First-principles data

| formula | case | functional | remark | result |
|---|---|---|---|---|
| bare m-HfO2(001) surface | O atom (bonded to Ru, and to O and Hf of the surface) of intact adsorbed RuO4, coverage 0.95 × 10¹⁴ cm⁻² | r2SCAN on r2SCAN+rVV10 geometries | the surface is metastable, as it has a lower form; a bond of the surface opens; less sure, as electrons probably drifted into a level that the hole pulls down | final-state Bader charge of O, including the core-hole charge -0.35 e; Bader electrons gained by the adsorbate upon core-hole creation (overestimates the charge transfer) 0.60 |
| m-zirconia | substitutional aluminum impurity at the zirconium site adjacent to a substitutional carbon impurity at the oxygen site, defect charge +1, O site with CN = 3, host d(O–Zr) = 2.05–2.16 Å | r²SCAN | - | q_Bader(O) averaged over 2 atoms 2.0 Å from the defect center -1.22 e; net atomic charge from Bader analysis for one O atom 2.4 Å from the center of the defect -1.44 e; net atomic charge from Bader analysis for one O atom 2.5 Å from the center of the defect -1.45 e; net atomic charge from Bader analysis for one Zr atom 2.7 Å from the center of the defect 2.51 e; net atomic charge from Bader analysis for one O atom 2.8 Å from the center of the defect -1.45 e; net atomic charge from Bader analysis for one O atom 2.9 Å from the center of the defect -1.44 e |
| zircon (ZrSiO4) | substitutional nitrogen impurity at the oxygen site adjacent to a substitutional nitrogen impurity at the oxygen site, charge state 0 | r²SCAN | - | q_Bader(O) averaged over 2 atoms 2.8 Å from the defect center -1.48 e; net atomic charge from Bader analysis for one O atom 2.9 Å from the center of the defect -1.48 e; net atomic charge from Bader analysis for one O atom 3.2 Å from the center of the defect -1.48 e; net atomic charge from Bader analysis for one O atom 3.3 Å from the center of the defect -1.49 e; q_Bader(O) averaged over 2 atoms 3.4 Å from the defect center -1.50 e; net atomic charge from Bader analysis for one O atom 3.5 Å from the center of the defect -1.49 e |
| Si(111) slab with every first-layer Si terminated by a single OH | surface O atom (bonded to H and Si, and to Mo of the adsorbate; 0.1 Å below the adsorbate-free surface's top heavy atom; one of 2 alike) beside reacted MoO2Cl2 (split into Cl2MoO (on O) and O (on Si)), coverage 0.87 × 10¹⁴ cm⁻² | r2SCAN on r2SCAN+rVV10 geometries | an idealized termination; other products may be lower | Bader effective charge of oxygen in the ground state -1.45 e; final-state Bader charge of O, including the core-hole charge -1.00 e; full span of initial-state O 1s XPS shifts within the set of like atoms (highest − lowest) 0.22 eV |
| (0001) face of wurtzite-structure ZnO after hydroxylation, carrying 5.6 OH bridges per nm² | surface O atom (bonded to 2 H and Zn; donating 2 H bonds to O; 0.6 Å above the adsorbate-free surface's top heavy atom) beside reacted iPrOH (split into C3H7O (on Zn) and H (on O)), coverage 0.92 × 10¹⁴ cm⁻² | r2SCAN on r2SCAN+rVV10 geometries | the slab has an unscreened polarization field; other products may be lower | Bader effective charge of oxygen in the ground state -1.35 e; final-state Bader charge of O, including the core-hole charge -0.84 e |